First-principles data

- Mg-Zr co-doped wurtzite AlN with 8.33% Mg and 8.33% Zr on the cation sites, (0001) growth plane, 0% biaxial strain, disorder represented by a single quasi-random Al40Mg4Zr4N48 supercell: r²SCAN+rVV10 mean Born effective charge of Al (perpendicular to c) 2.57 e, mean Born effective charge of Al (along c) 2.73 e, mean Born effective charge of Mg (perpendicular to c) 1.83 e, mean Born effective charge of Mg (along c) 2.07 e, mean Born effective charge of Zr (perpendicular to c) 3.81 e, mean Born effective charge of Zr (along c) 4.20 e
- wz-AlN with La on 8.33% of all cation sites, ordered into alternate cation layers along c, fully relaxed Al44La4N48 supercell: r²SCAN+rVV10 mean Born effective charge of Al (perpendicular to c) 2.58 e, mean Born effective charge of Al (along c) 2.68 e, mean Born effective charge of La (perpendicular to c) 3.82 e, mean Born effective charge of La (along c) 3.91 e, mean Born effective charge of N (perpendicular to c) -2.68 e, mean Born effective charge of N (along c) -2.79 e
- wurtzite Al0.83Sc0.17N doped with 16.7% Y on the cation sites, unstressed, disorder represented by a single Al32Sc8Y8N48 quasirandom cell: r²SCAN+rVV10 mean Born effective charge of Al (perpendicular to c) 2.62 e, mean Born effective charge of Al (along c) 2.71 e, mean Born effective charge of Y (perpendicular to c) 3.19 e, mean Born effective charge of Y (along c) 3.34 e, mean Born effective charge of Sc (perpendicular to c) 3.06 e, mean Born effective charge of Sc (along c) 3.30 e
- wurtzite AlN doped with 16.7% La on the cation sites, (0001) growth plane, +3% biaxial strain, disorder represented by a single quasi-random Al40La8N48 supercell: r²SCAN+rVV10 mean Born effective charge of Al (perpendicular to c) 2.61 e, mean Born effective charge of Al (along c) 2.73 e, mean Born effective charge of La (perpendicular to c) 3.75 e, mean Born effective charge of La (along c) 4.00 e, mean Born effective charge of N (perpendicular to c) -2.80 e, mean Born effective charge of N (along c) -2.95 e
- Mg-Ta co-doped wurtzite AlN with 16.7% Mg and 8.33% Ta on the cation sites, (0001) growth plane, -1% biaxial strain, disorder represented by a single quasi-random Al36Mg8Ta4N48 supercell: r²SCAN+rVV10 mean Born effective charge of Al (perpendicular to c) 2.59 e, mean Born effective charge of Al (along c) 2.71 e, mean Born effective charge of Mg (perpendicular to c) 1.82 e, mean Born effective charge of Mg (along c) 2.02 e, mean Born effective charge of Ta (perpendicular to c) 3.69 e, mean Born effective charge of Ta (along c) 4.18 e
- wurtzite AlN doped with 33.3% La on the cation sites, (0001) growth plane, 0% biaxial strain, disorder represented by a single quasi-random Al32La16N48 supercell: r²SCAN+rVV10 mean Born effective charge of Al (perpendicular to c) 2.64 e, mean Born effective charge of Al (along c) 2.75 e, mean Born effective charge of La (perpendicular to c) 3.86 e, mean Born effective charge of La (along c) 3.92 e, mean Born effective charge of N (perpendicular to c) -3.05 e, mean Born effective charge of N (along c) -3.14 e
- wurtzite AlN doped with 16.7% Y on the cation sites, (0001) growth plane, +1% biaxial strain, disorder represented by a single quasi-random Al40Y8N48 supercell: r²SCAN+rVV10 mean Born effective charge of Al (perpendicular to c) 2.58 e, mean Born effective charge of Al (along c) 2.71 e, mean Born effective charge of Y (perpendicular to c) 3.19 e, mean Born effective charge of Y (along c) 3.43 e, mean Born effective charge of N (perpendicular to c) -2.68 e, mean Born effective charge of N (along c) -2.83 e
- Zn-Zr co-doped wurtzite AlN with 16.7% Zn and 16.7% Zr on the cation sites, (0001) growth plane, +2% biaxial strain, disorder represented by a single quasi-random Al32Zn8Zr8N48 supercell: r²SCAN+rVV10 mean Born effective charge of Al (perpendicular to c) 2.65 e, mean Born effective charge of Al (along c) 2.81 e, mean Born effective charge of Zn (perpendicular to c) 1.88 e, mean Born effective charge of Zn (along c) 1.99 e, mean Born effective charge of Zr (perpendicular to c) 3.89 e, mean Born effective charge of Zr (along c) 4.43 e
- wurtzite AlN with Sc on 25% of the cation sites, (0001) film at +1% biaxial strain, one quasi-random Al36Sc12N48 cell: r²SCAN+rVV10 mean Born effective charge of Al (perpendicular to c) 2.61 e, mean Born effective charge of Al (along c) 2.75 e, mean Born effective charge of Sc (perpendicular to c) 2.96 e, mean Born effective charge of Sc (along c) 3.28 e, mean Born effective charge of N (perpendicular to c) -2.70 e, mean Born effective charge of N (along c) -2.88 e
- Mg-Ti co-doped wurtzite Al0.67Sc0.33N with 8.33% Mg and 8.33% Ti on the cation sites, unstressed, disorder represented by a single Al24Sc16Ti4Mg4N48 quasirandom cell: r²SCAN+rVV10 mean Born effective charge of Al (perpendicular to c) 2.70 e, mean Born effective charge of Al (along c) 2.80 e, mean Born effective charge of Sc (perpendicular to c) 3.02 e, mean Born effective charge of Sc (along c) 3.33 e, mean Born effective charge of Ti (perpendicular to c) 3.56 e, mean Born effective charge of Ti (along c) 4.03 e
- wurtzite AlN with 16.7% Sc on the cation sublattice, the Sc atoms filling neighboring basal planes in turn, fully relaxed Al40Sc8N48 supercell: r²SCAN+rVV10 mean Born effective charge of Al (perpendicular to c) 2.56 e, mean Born effective charge of Al (along c) 2.76 e, mean Born effective charge of Sc (perpendicular to c) 3.15 e, mean Born effective charge of Sc (along c) 2.79 e, mean Born effective charge of N (perpendicular to c) -2.66 e, mean Born effective charge of N (along c) -2.77 e
- wz-AlN with In on 8.33% of all cation sites, ordered into alternate cation layers along c, fully relaxed Al44In4N48 supercell: r²SCAN+rVV10 mean Born effective charge of Al (perpendicular to c) 2.55 e, mean Born effective charge of Al (along c) 2.68 e, mean Born effective charge of In (perpendicular to c) 2.61 e, mean Born effective charge of In (along c) 2.92 e, mean Born effective charge of N (perpendicular to c) -2.55 e, mean Born effective charge of N (along c) -2.70 e
- HfO2 in the tetragonal P42/nmc structure with Al replacing 6.25% of the cations, charge-balanced by vacancies on 1.56% of the O sites, coherent with the (001) plane of the polar phase at +2% biaxial strain, in its own most stable orientation, one SQS supercell (Hf30Al2O63): r²SCAN+rVV10 (remark: the tetragonal cell is distorted, and is tetragonal only on average) mean Born effective charge of Al 3.09 e, mean Born effective charge of Hf 5.14 e, mean Born effective charge of O -2.54 e
- Hf0.5Zr0.5O2 with the monoclinic P21/c structure and dual cation substitution by Al (12.5%) and Nb (12.5%), unstressed, disorder represented by a single Hf12Zr12Al4Nb4O64 quasirandom cell: r²SCAN+rVV10 mean Born effective charge of Al 3.44 e, mean Born effective charge of Hf 5.21 e, mean Born effective charge of Zr 5.25 e, mean Born effective charge of Nb 6.11 e, mean Born effective charge of O -2.56 e
- tetragonal (P42/nmc) HfO2 co-doped with 3.12 at.% Al and 3.12 at.% Nb (cation basis), unstressed, disorder represented by a single Hf30AlNbO64 quasirandom cell: r²SCAN+rVV10 (remark: the tetragonal cell is distorted, and is tetragonal only on average; the cell is held, and may deform if free) mean Born effective charge of Al 3.24 e, mean Born effective charge of Hf 5.24 e, mean Born effective charge of Nb 6.11 e, mean Born effective charge of O -2.60 e
- Ca-Ti co-doped wurtzite AlN with 25% Ca and 25% Ti on the cation sites, unstressed, disorder represented by a single Al24Ca12Ti12N48 quasirandom cell: r²SCAN+rVV10 mean Born effective charge of Al (perpendicular to c) 2.73 e, mean Born effective charge of Al (along c) 2.84 e, mean Born effective charge of Ca (perpendicular to c) 2.23 e, mean Born effective charge of Ca (along c) 2.32 e, mean Born effective charge of Ti (perpendicular to c) 3.45 e, mean Born effective charge of Ti (along c) 3.44 e
- Zn-Ta co-doped wurtzite AlN with 4.17% Zn and 2.08% Ta on the cation sites, unstressed, disorder represented by a single Al45Zn2TaN48 quasirandom cell: r²SCAN+rVV10 mean Born effective charge of Al (perpendicular to c) 2.55 e, mean Born effective charge of Al (along c) 2.71 e, mean Born effective charge of Zn (perpendicular to c) 1.75 e, mean Born effective charge of Zn (along c) 1.88 e, mean Born effective charge of Ta (perpendicular to c) 3.68 e, mean Born effective charge of Ta (along c) 4.37 e
- Hf0.5Zr0.5O2 in the tetragonal P42/nmc structure with Al replacing 6.25% of the cations, charge-balanced by vacancies on 1.56% of the O sites, coherent with the (111) plane of the polar phase at -3% biaxial strain, in its own most stable orientation, one SQS supercell (Hf15Zr15Al2O63): r²SCAN+rVV10 (remark: the tetragonal cell is distorted, and is tetragonal only on average) mean Born effective charge of Al 3.31 e, mean Born effective charge of Hf 5.12 e, mean Born effective charge of Zr 5.21 e, mean Born effective charge of O -2.56 e
- monoclinic (P21/c) Hf0.5Zr0.5O2 with Al on 6.25% of the cation sites, Ge on 3.12% of the cation sites and compensating vacancies on 1.56% of the O sites, stress-free, one quasi-random Zr15Hf14Al2GeO63 cell: r²SCAN+rVV10 mean Born effective charge of Al 3.39 e, mean Born effective charge of Hf 5.11 e, mean Born effective charge of Zr 5.20 e, mean Born effective charge of Ge 4.43 e, mean Born effective charge of O -2.55 e
- Li-P co-doped wurtzite AlN with 12.5% Li and 12.5% P on the cation sites, unstressed, disorder represented by a single Al36Li6P6N48 quasirandom cell: r²SCAN+rVV10 mean Born effective charge of Al (perpendicular to c) 2.61 e, mean Born effective charge of Al (along c) 2.75 e, mean Born effective charge of P (perpendicular to c) 3.55 e, mean Born effective charge of P (along c) 3.40 e, mean Born effective charge of Li (perpendicular to c) 0.90 e, mean Born effective charge of Li (along c) 0.96 e
- wurtzite Al0.67Sc0.33N with Ga on 8.33% of the cation sites, stress-free, one quasi-random Al28Sc16Ga4N48 cell: r²SCAN+rVV10 mean Born effective charge of Al (perpendicular to c) 2.64 e, mean Born effective charge of Al (along c) 2.76 e, mean Born effective charge of Sc (perpendicular to c) 3.00 e, mean Born effective charge of Sc (along c) 3.25 e, mean Born effective charge of Ga (perpendicular to c) 2.65 e, mean Born effective charge of Ga (along c) 2.85 e
- polar orthorhombic (Pca21) HfO2 with Al on 6.25% of the cation sites and V on 6.25% of the cation sites, stress-free, one quasi-random Hf28Al2V2O64 cell: r²SCAN+rVV10 mean Born effective charge of Al 3.49 e, mean Born effective charge of Hf 5.23 e, mean Born effective charge of V 5.64 e, mean Born effective charge of O -2.57 e
- Hf-doped wurtzite AlN with Hf on 6.25% of cation sites and charge-compensating vacancies on 2.08% of cation sites, (0001) growth plane, 0% biaxial strain, disorder represented by a single quasi-random Al44Hf3N48 supercell: r²SCAN+rVV10 mean Born effective charge of Al (perpendicular to c) 2.56 e, mean Born effective charge of Al (along c) 2.71 e, mean Born effective charge of Hf (perpendicular to c) 3.49 e, mean Born effective charge of Hf (along c) 4.00 e, mean Born effective charge of N (perpendicular to c) -2.56 e, mean Born effective charge of N (along c) -2.73 e
- Hf-doped wurtzite AlN with Hf on 18.8% of cation sites and charge-compensating vacancies on 6.25% of cation sites, unstressed, disorder represented by a single Al36Hf9N48 quasirandom cell: r²SCAN+rVV10 mean Born effective charge of Al (perpendicular to c) 2.62 e, mean Born effective charge of Al (along c) 2.78 e, mean Born effective charge of Hf (perpendicular to c) 3.63 e, mean Born effective charge of Hf (along c) 4.25 e, mean Born effective charge of N (perpendicular to c) -2.65 e, mean Born effective charge of N (along c) -2.88 e
- vacancy-compensated Al-doped HfO2 (monoclinic, P21/c) with 12.5% Al on cation sites and 3.12% vacancies on O sites, coherent with the (001) plane of the polar phase at +2% biaxial strain, in its own most stable orientation, one SQS supercell (Hf28Al4O62): r²SCAN+rVV10 mean Born effective charge of Al 3.32 e, mean Born effective charge of Hf 5.05 e, mean Born effective charge of O -2.50 e
- hexagonal wurtzite AlN with a cation-site Ti fraction of 2.08% and an anion-site C fraction of 2.08%, unstressed, disorder represented by a single Al47TiCN47 quasirandom cell: r²SCAN+rVV10 mean Born effective charge of Al (perpendicular to c) 2.54 e, mean Born effective charge of Al (along c) 2.70 e, mean Born effective charge of Ti (perpendicular to c) 2.71 e, mean Born effective charge of Ti (along c) 3.54 e, mean Born effective charge of N (perpendicular to c) -2.56 e, mean Born effective charge of N (along c) -2.70 e
- wurtzite AlN doped with 33.3% La on the cation sites, unstressed, disorder represented by a single Al32La16N48 quasirandom cell: r²SCAN+rVV10 mean Born effective charge of Al (perpendicular to c) 2.64 e, mean Born effective charge of Al (along c) 2.75 e, mean Born effective charge of La (perpendicular to c) 3.86 e, mean Born effective charge of La (along c) 3.92 e, mean Born effective charge of N (perpendicular to c) -3.05 e, mean Born effective charge of N (along c) -3.14 e
- tetragonal P42/nmc phase of HfO2 with Al (12.5% of cation sites) and Ge (6.25% of cation sites), charge-balanced by vacancies on 3.12% of the O sublattice, unstressed, disorder represented by a single Hf26Al4Ge2O62 quasirandom cell: r²SCAN+rVV10 (remark: the tetragonal cell is distorted, and is tetragonal only on average) mean Born effective charge of Al 3.18 e, mean Born effective charge of Hf 5.08 e, mean Born effective charge of Ge 4.07 e, mean Born effective charge of O -2.47 e
- Sr-Sn co-doped wurtzite AlN with 4.17% Sr and 4.17% Sn on the cation sites, unstressed, disorder represented by a single Al44Sr2Sn2N48 quasirandom cell: r²SCAN+rVV10 mean Born effective charge of Al (perpendicular to c) 2.55 e, mean Born effective charge of Al (along c) 2.70 e, mean Born effective charge of Sr (perpendicular to c) 2.31 e, mean Born effective charge of Sr (along c) 2.29 e, mean Born effective charge of Sn (perpendicular to c) 3.18 e, mean Born effective charge of Sn (along c) 3.51 e
- wurtzite Al0.67Sc0.33N doped with 2.08% In on the cation sites, unstressed, disorder represented by a single Al31Sc16InN48 quasirandom cell: r²SCAN+rVV10 mean Born effective charge of Al (perpendicular to c) 2.64 e, mean Born effective charge of Al (along c) 2.76 e, mean Born effective charge of Sc (perpendicular to c) 3.00 e, mean Born effective charge of Sc (along c) 3.25 e, mean Born effective charge of In (perpendicular to c) 2.67 e, mean Born effective charge of In (along c) 2.82 e
- tetragonal P42/nmc Hf0.5Zr0.5O2 with Al substituting 12.5% of the cation sites and F substituting 6.25% of the anion sites, unstressed, disorder represented by a single Hf14Zr14Al4O60F4 quasirandom cell: r²SCAN+rVV10 (remark: the tetragonal cell is distorted, and is tetragonal only on average) mean Born effective charge of Al 3.31 e, mean Born effective charge of Hf 5.16 e, mean Born effective charge of Zr 5.22 e, mean Born effective charge of O -2.55 e, mean Born effective charge of F -1.46 e
- wurtzite Al0.83Sc0.17N doped with 8.33% Ga on the cation sites, unstressed, disorder represented by a single Al36Sc8Ga4N48 quasirandom cell: r²SCAN+rVV10 mean Born effective charge of Al (perpendicular to c) 2.59 e, mean Born effective charge of Al (along c) 2.72 e, mean Born effective charge of Ga (perpendicular to c) 2.58 e, mean Born effective charge of Ga (along c) 2.75 e, mean Born effective charge of Sc (perpendicular to c) 2.98 e, mean Born effective charge of Sc (along c) 3.24 e